Computed values

According to rev-vdW-DF2, the transition state for diffusion of O into the Al/Rh-terminated RhAl(110) surface (the most weakly bound atom of an adsorbed layer of 10.6 O atoms/nm² (8 per cell), with the others left on the surface, between its most stable site on the surface and that up to 2.15 Å deep) (remark: the layer reconstructs the surface, and other reconstructions may be lower; the saddle leads back to the surface on both sides, so it isn't this hop's and may be wrong) has a distance from O to the nearest Al of 1.80 Å and a distance from O to the nearest Rh of 2.08 Å.